## Pt4Se5S3, 2D sheet
GGA-PBEsol results
remark: doubtful: the cell and its end members may not have kept one structure
mixing enthalpy ΔH_mix with respect to PtS2 and PtSe2 in the same 2D structure: 4.899 meV atom⁻¹